First-principles data

When antipolar orthorhombic Pbca HfO2 with cation fractions of 9.38% aluminum and 9.38% phosphorus (fully relaxed, single Hf26Al3P3O64 SQS) is calculated with DFT-LDA (remark: not checked against measurements), the E − E_mono is 159.1 meV per formula unit.